Q: What does GGA-PBEsol give for LuWN₃ in R3c, rhombohedral?
A: The lowest optical phonon frequency at Γ (imaginary shown as negative) is 107.8 1/cm, the orientationally averaged electronic relative permittivity ε_r,∞ is 13.02 and the polarization-averaged long-wavelength refractive index is 3.608.

Q: What does HSE give for MnNi₃Ga₂ in P3̄m1, trigonal (-1.5% biaxial strain parallel to (0001))?
A: The calculated bandgap energy is 0.00 eV.

Q: What does HISS give for Cu₂InGaS₄ in I4̄, tetragonal ([001]–[110] shear strain: +3.6%)?
A: The calculated lowest direct band-gap energy E_dir is 2.332 eV, the E(ε) − E(0) is 3.855 meV per atom and the shear stress is 1.719 GPa.

Q: What does GGA-PBEsol give for TiV2C2 in R-3m?
A: The volume per atom is 10.4 A^3/atom.

Q: What does PET-MAD-S 1.6+D3(BJ) (machine-learned potential) give for Sc4In2YN7 in R3m?
A: The formation energy is -1.60 eV per atom.

Task: estimate the LAK result for SeAsPO₆F₂ in P3, trigonal (remark: doubtful: it includes the strain energy of another functional's geometry).
Answer: enthalpy of mixing ΔH_mix from the P3̄ end members SeP₂O₆F₂ and SeAs₂O₆F₂ 1.116 meV per atom

Q: What does GGA-PBEsol give for double perovskite Cs₂NaLuBr₆?
A: The bulk modulus is 18 GPa.

Task: estimate the HSE result for Ba₂Ag₂AsSb in P6̄m2, hexagonal.
Answer: volume per atom 30.0 A^3/atom

Q: What does r²SCAN give for HfCu2 in P6/mmm (+1.5% biaxial strain in the (0001) plane) (remark: doubtful)?
A: The lowest optical phonon frequency at Γ (imaginary shown as negative) is 117.3 1/cm.

Q: What does GGA-PBEsol give for ZrTiTa4Mo6 in C2/m (at 7.5 GPa)?
A: The volume per atom is 15.9 A^3/atom.

Q: What does DFT-LDA give for Rb₂CaPbO₄ in P2/m, monoclinic?
A: The calculated bandgap energy is 1.05 eV.

Q: What does SevenNet-0 (machine-learned potential) give for Ag3AsS4 in I-42m?
A: The elastic stiffness c44 is 9.44 GPa, the ν_H is 0.423, the polycrystalline P-wave velocity is 3.541 km s⁻¹, the speed of sound (shear waves, polycrystal) is 1.296 km s⁻¹ and the θ_D from elastic constants is 153.1 K.